Computed values

r²SCAN+U predicts that Sr₄MnRuO₈ [Cmmm, No. 65] (remark: has imaginary modes) has a lowest phonon frequency ω_min (imaginary shown as negative) of -152 cm-1 and a maximum phonon frequency of 762 cm-1.